Computed values

According to PBEsol ΔSCF on r2SCAN+rVV10 geometries, a surface Si atom (bonded to Si and 4 Ti, and to Al of the adsorbate; 0.2 Å below the adsorbate-free surface's top heavy atom) beside reacted AlCl3 (inserted into a surface bond) on clean C54 TiSi2(001) surface (θ = 0.64 nm⁻²) (remark: its lab check passed, but had no case like this; the thin slab distorts; the surface is metastable, as it has a lower form; other products may be lower) has a core-level Si 2p3/2 binding energy (from the Fermi level, calibrated to one measured line) of 99.18 eV and a core-level Si 2p3/2 binding-energy shift (relative to the substrate's own line) of 0.02 eV.
According to r2SCAN ΔSCF on r2SCAN+rVV10 geometries, a surface Si atom (bonded to 4 O, and to C of the adsorbate; 1.5 Å below the adsorbate-free surface's top heavy atom) beside intact adsorbed 1,3-dimethylimidazol-2-ylidene on dehydrated amorphous SiO2 with strained, exposed Si sites and 1.4 free OH/nm² (θ = 0.69 nm⁻²) (remark: its lab check passed, but had no case like this; one small patch, and a learned potential made the glass; the surface is metastable, as it has a lower form) has a core-level Si 2p3/2 binding energy (from the vacuum level of the adsorbate-free surface, calibrated to one measured line) of 108.68 eV, a core-level Si 2p3/2 binding-energy shift (relative to the substrate's own line) of -0.13 eV, an initial-state part of the Si 2p3/2 shift (relative to the substrate's own line) of 0.26 eV and a final-state (screening) part of the Si 2p3/2 shift (relative to the substrate's own line) of -0.39 eV.
According to r2SCAN ΔSCF on r2SCAN+rVV10 geometries, a surface Si atom (bonded to H and 2 Si, and to C of the adsorbate; 0.1 Å above the adsorbate-free surface's top heavy atom) beside reacted GaMe3 (split into C2H6Ga (on Si) and CH3 (on Si)) on H-covered Si(100)-p(2×1) with all dimers doubly occupied (one H per dimer Si) (θ = 0.85 nm⁻²) (remark: its lab check passed, but had no case like this; other products may be lower) has a core-level Si 2p3/2 binding energy (from the vacuum level of the adsorbate-free surface, calibrated to one measured line) of 104.40 eV, a core-level Si 2p3/2 binding-energy shift (relative to the substrate's own line) of 0.55 eV, an initial-state part of the Si 2p3/2 shift (relative to the substrate's own line) of 0.08 eV and a final-state (screening) part of the Si 2p3/2 shift (relative to the substrate's own line) of 0.47 eV.
At the PBEsol ΔSCF on r2SCAN+rVV10 geometries level, a Si atom (bonded to 2 H and 2 Cl, and to Si of the surface) of intact adsorbed SiH2Cl2 on clean NiSi(010) slab (Miller indices referred to the Pnma cell with b shortest) (θ = 0.89 nm⁻²) (remark: its lab check passed, but had no case like this; the thin slab distorts; the surface is metastable, as it has a lower form; at best metastable, as a reacted form is lower) shows a core-level Si 2p3/2 binding energy (from the Fermi level, calibrated to one measured line) of 100.60 eV and a core-level Si 2p3/2 binding-energy shift (relative to the substrate's own line) of 0.84 eV.
According to PBEsol ΔSCF on r2SCAN+rVV10 geometries, a surface Si atom (bonded to 3 Co and 2 Si, and to O of the adsorbate; level with the adsorbate-free surface's top heavy atom) beside intact adsorbed acetylacetone (enol) on Si-terminated bare CoSi2(111) surface (outermost trilayer Si-Co-Si) (θ = 0.91 nm⁻²) (remark: its lab check passed, but had no case like this) has a core-level Si 2p3/2 binding energy (from the Fermi level, calibrated to one measured line) of 99.84 eV and a core-level Si 2p3/2 binding-energy shift (relative to the substrate's own line) of 0.26 eV.
According to PBEsol ΔSCF on r2SCAN+rVV10 geometries, a Si atom (bonded to 3 C and Cl) of intact adsorbed SiMe3Cl on amorphous HfO2 with 6.7 OH per nm² (coverage 0.84 per nm²) (remark: its lab check passed, but had no case like this; one small patch, and a learned potential made the glass) has a core-level Si 2p3/2 binding energy (from the vacuum level of the adsorbate-free surface, calibrated to one measured line) of 106.12 eV.
At the r2SCAN ΔSCF on r2SCAN+rVV10 geometries level, a surface Si atom (bonded to 3 N, and to P of the adsorbate; 0.1 Å below the adsorbate-free surface's top heavy atom) beside reacted PH3 (split into PH2 (on Si) and H (on N)) on clean (0001) surface of β-Si3N4 (θ = 0.67 nm⁻²) (remark: its lab check passed, but had no case like this; the surface is metastable, as it has a lower form; other products may be lower) shows a core-level Si 2p3/2 binding energy (from the vacuum level of the adsorbate-free surface, calibrated to one measured line) of 106.02 eV, a core-level Si 2p3/2 binding-energy shift (relative to the substrate's own line) of -0.79 eV, an initial-state part of the Si 2p3/2 shift (relative to the substrate's own line) of -0.64 eV and a final-state (screening) part of the Si 2p3/2 shift (relative to the substrate's own line) of -0.15 eV.
According to PBEsol ΔSCF on r2SCAN+rVV10 geometries, a Si atom (in C3H9Si; bonded to 3 C, and to Ta of the surface) of reacted SiMe3(NHSiMe3) (split into C3H10NSi (on Ta) and C3H9Si (on Ta)) on clean cubic TaN(100) in a distorted geometry (θ = 0.65 nm⁻²) (remark: its lab check passed, but had no case like this; the thin slab distorts; the surface is metastable, as it has a lower form; the slab is probably too thin, so it may be 0.4 eV off; other products may be lower) has a core-level Si 2p3/2 binding energy (from the Fermi level, calibrated to one measured line) of 99.67 eV.
According to PBEsol ΔSCF on r2SCAN+rVV10 geometries, a Si atom (in C3H7Cl2Si; bonded to C and 2 Cl, and to 2 O of the surface) of reacted Si(nPr)Cl3 (split into C3H7Cl2Si (on O and Zr) and Cl (on Zr)) on ZrO2(-111) (monoclinic, hydroxylated, bridging OH at 4.5 nm⁻²) (θ = 0.75 nm⁻²) (remark: its lab check passed, but had no case like this; other products may be lower) has a core-level Si 2p3/2 binding energy (from the vacuum level of the adsorbate-free surface, calibrated to one measured line) of 107.09 eV.
According to PBEsol ΔSCF on r2SCAN+rVV10 geometries, a Si atom (in H4NSi3; bonded to 2 H and N, and to Ru of the surface) of reacted trisilylamine (split into H4NSi3 (on Al and Ru) and 5 × H (on Ru)) on clean (110)-oriented RuAl surface (θ = 1.00 nm⁻²) (remark: its lab check passed, but had no case like this; other products may be lower) has a core-level Si 2p3/2 binding energy (from the Fermi level, calibrated to one measured line) of 99.41 eV.
According to PBEsol ΔSCF on r2SCAN+rVV10 geometries, a Si atom (in C6H15O3Si; bonded to 3 O, and to O of the surface) of reacted Si(OEt)4 (split into C6H15O3Si (on Ir and O) and C2H5O (on Ir)) on (2×2) phase of fcc-site O on Ir(111) at 1/4 ML coverage (θ = 0.98 nm⁻²) (remark: its lab check passed, but had no case like this; other products may be lower) has a core-level Si 2p3/2 binding energy (from the Fermi level, calibrated to one measured line) of 101.26 eV.
At the RPBE ΔSCF on r2SCAN+rVV10 geometries level, a Si atom (in Cl3Si; bonded to 3 Cl, and to Al of the surface) of reacted SiCl4 (split into Cl3Si (on Al) and Cl (on Al)) on Al(111) (clean surface) (θ = 0.91 nm⁻²) (remark: its lab check passed, but had no case like this; other products may be lower) shows a core-level Si 2p3/2 binding energy (from the Fermi level, calibrated to one measured line) of 101.59 eV.
At the PBEsol ΔSCF on r2SCAN+rVV10 geometries level, a Si atom (bonded to O and 3 C) of intact adsorbed SiMe3(OMe) on Mo(110), with half a layer of O in threefold hollows (2×1) (coverage 0.89 per nm²) (remark: its lab check passed, but had no case like this; at best metastable, as a reacted form is lower; the hole is probably overscreened in this small cell) shows a core-level Si 2p3/2 binding energy (from the Fermi level, calibrated to one measured line) of 101.26 eV.
At the r2SCAN ΔSCF on r2SCAN+rVV10 geometries level, a Si atom (in Cl2Si; bonded to 2 Cl, and to 4 W of the surface) of reacted Si2Cl6 (split into ClSi (on W), Cl2Si (on W) and 3 × Cl (on W)) on W(110) (clean surface) (θ = 0.88 nm⁻²) (remark: its lab check passed, but had no case like this; other products may be lower) shows a core-level Si 2p3/2 binding energy (from the Fermi level, calibrated to one measured line) of 100.15 eV.